Calculated properties

RbMgH2F (P4/mmm, no. 123), ε_[110] = +0.75%, uniaxial by r2SCAN meta-GGA => total (electronic + ionic) dielectric constant 8.1
MgBiO3 (R-3, no. 148) by r²SCAN+D4 => total (electronic + ionic) dielectric constant 21.5